First-principles data

compound  symmetry  case  theory  result
VMgI4  R-3m  Li replacing Mg, site fraction 1/4  PBEsol+DMFT  maximum PM-phase persistent d-shell moment 3.065 Bohr magnetons; largest instantaneous d-electron local moment 3.175 Bohr magnetons
CrAgRb2Cl6  R-3  -  PBEsol+DMFT  maximum PM-phase persistent d-shell moment 3.122 Bohr magnetons; largest instantaneous d-electron local moment 3.282 Bohr magnetons
SrRh6Sn3As  P-6m2  neutral Rh vacancy (11-fold site), 33-atom cell  PBEsol+DMFT  maximum PM-phase persistent d-shell moment 0.051 Bohr magnetons; largest instantaneous d-electron local moment 1.172 Bohr magnetons
Fe5MnCoNi5  Cm  -  PBEsol+DMFT  maximum PM-phase persistent d-shell moment 2.516 Bohr magnetons; largest instantaneous d-electron local moment 3.038 Bohr magnetons
Ti2CaO4  Cmcm  Na replacing Ti, 25% Na-doped  PBEsol+DMFT  maximum PM-phase persistent d-shell moment 0.088 Bohr magnetons; largest instantaneous d-electron local moment 1.265 Bohr magnetons
GaFe5V4  P4/mmm  (101) facet, film thickness 8.4 Å  PBEsol+DMFT  maximum PM-phase persistent d-shell moment 2.268 Bohr magnetons; largest instantaneous d-electron local moment 2.620 Bohr magnetons
Hf2Pd3In  P-3m1  Al substituting for In, 1 in 6  PBEsol+DMFT  maximum PM-phase persistent d-shell moment 0.024 Bohr magnetons; largest instantaneous d-electron local moment 0.827 Bohr magnetons
lithium niobate-type TiMgO3  -  Te replacing Mg, site fraction 1/8  PBEsol+DMFT  maximum PM-phase persistent d-shell moment 0.597 Bohr magnetons; largest instantaneous d-electron local moment 1.291 Bohr magnetons
WCr4V3  Im-3m  -  PBEsol+DMFT  maximum PM-phase persistent d-shell moment 0.161 Bohr magnetons; largest instantaneous d-electron local moment 1.935 Bohr magnetons; QP mass enhancement 1.225
ZnCoIr2  -  (100) slab, roughly 9 Å in thickness, outermost Co sites occupied by Mn  PBEsol+DMFT  maximum PM-phase persistent d-shell moment 3.681 Bohr magnetons; largest instantaneous d-electron local moment 3.803 Bohr magnetons
MoCrB2  Amm2  -  PBEsol+DMFT  maximum PM-phase persistent d-shell moment 0.305 Bohr magnetons; largest instantaneous d-electron local moment 1.912 Bohr magnetons; QP mass enhancement 1.240
AlPd2Sc4  R-3m  (0001) facet, film thickness 7.3 Å  PBEsol+DMFT  maximum PM-phase persistent d-shell moment 0.000 Bohr magnetons; largest instantaneous d-electron local moment 0.778 Bohr magnetons; QP mass enhancement 1.002
wurtzite-derived MoZn3N4  -  -  PBEsol+DMFT  maximum PM-phase persistent d-shell moment 0.000 Bohr magnetons; largest instantaneous d-electron local moment 1.652 Bohr magnetons
MoIrO5  Amm2  vanadium replacing Mo, site fraction 1/4  PBEsol+DMFT  maximum PM-phase persistent d-shell moment 0.104 Bohr magnetons; largest instantaneous d-electron local moment 1.571 Bohr magnetons
Rh2Ba3O7  I4/mmm  -  PBEsol+DMFT  maximum PM-phase persistent d-shell moment 0.417 Bohr magnetons; largest instantaneous d-electron local moment 1.368 Bohr magnetons
tetragonal TiPbO3  -  Cu replacing Ti, site fraction 1/8  PBEsol+DMFT  maximum PM-phase persistent d-shell moment 0.689 Bohr magnetons; largest instantaneous d-electron local moment 0.897 Bohr magnetons